Crystal  Symmetry  Functional  K0 [GPa]
tetragonal Ca₂Cu₃Ga₄Al  P4̄m2, #115  r2SCAN  78
rhombohedral Pt₃IrS₈  R3̄m, #166  r2SCAN+rVV10  57